Computed values

HSE06 on r²SCAN geometries run on reduced-density amorphous InGaZnO₄ (ρ = 4.75 g cm⁻³), Ga atom (bonded to 4 O; 3.46 Å from the defect) at an O vacancy (charge +2; the missing O was bonded to 1 In, 1 Ga and 1 Zn; nearest metals Zn at 1.9 Å, In at 2.2 Å, Ga at 2.5 Å, Ga at 3.2 Å and Ga at 3.3 Å) (remark: such values missed their lab check; a learned potential made the glass) finished: C_Q (e²qQ/h) of ⁷¹Ga = 23.0 MHz